DFT results

When indium(I) selenide [P63/mmc, #194] (at 4 GPa) is calculated with PBEsol, the density of states N(E) averaged over approximately E_F ± 0.2 eV is 0.415 states/eV per atom and the relative enthalpy ΔH vs. the Pnnm polymorph is -58.73 meV per atom. When CrAl [Fd-3m] (+1.5% biaxial strain in the (110) plane) is calculated with PET-OMat-S (machine-learned potential), the cell volume per atom is 13.3 Å³ per atom. We ran r2SCAN+rVV10 on Pb2SeTe [Pmn21] and found that its cell volume per atom is 32.0 Å³ per atom. When Al4Cd4CaSrN8 [P1, #1] is calculated with SevenNet-0 (machine-learned potential) (remark: without LO-TO splitting), the highest-frequency Γ mode without LO–TO splitting is 659 cm⁻¹.